PBEsol gives B2 thorium monotelluride a ρ(300 K) of 6.7 micro-ohm cm.

r2SCAN predicts that Li2CuAlSi2 (space group P-4m2, No. 115) has a ρ(300 K) of 12.4 micro-ohm cm.

PBEsol predicts that Pd5SnP (space group P4/mmm) has a ρ(300 K) of 18.7 micro-ohm cm.

r2SCAN predicts that RbRhAs (space group P4/nmm, No. 129) has a ρ(300 K) of 31.8 micro-ohm cm.

r2SCAN predicts that Zr2SiN (space group P6_3/mmc, No. 194) has a ρ(300 K) of 28.0 micro-ohm cm.

PBEsol gives Li2PtIn (space group F-43m, No. 216) a ρ(300 K) of 8.8 micro-ohm cm.

PBEsol gives SrAgH (space group Cmcm, No. 63) a ρ(300 K) of 42.6 micro-ohm cm.

r2SCAN gives ScTi2N3 (space group I4/mmm) a ρ(300 K) of 29.2 micro-ohm cm.

PBEsol predicts that Pd5HgP (space group P4/mmm, No. 123) has a ρ(300 K) of 10.5 micro-ohm cm.

r2SCAN gives Ba2Mg3Cd (space group R-3m, No. 166) a ρ(300 K) of 86.2 micro-ohm cm.

r2SCAN gives KPtP (space group P213) a ρ(300 K) of 37.4 micro-ohm cm.

r2SCAN gives Sc2NS (space group P6_3/mmc, No. 194) a ρ(300 K) of 27.3 micro-ohm cm.